crystal, symmetry, functional, result
Cl₄CrH, C2/c, r²SCAN+U+rVV10, hole effective density of states (Nv) at 300 K 1.1e+21 cm^-3; energy offset ΔE to the next same-spin valence band 0.00 eV
HoCoB5O10, P21/c, r²SCAN+U, hole effective density of states (Nv) at 300 K 1.8e+21 cm^-3; energy offset ΔE to the next same-spin valence band 0.00 eV; separation of the valence-band edges of the two spin channels 0.09 eV